[PBEsol+D3] LiO3Cl [P21/m] (remark: doubtful: it relaxed to a cell whose proportions differ from the given one's by over 8%): directionally averaged hole effective mass (harmonic mean) = 1.775 mₑ
[PBE] CuAg2TeS3Br [Cm] (remark: doubtful): directionally averaged hole effective mass (harmonic mean) = 0.661 mₑ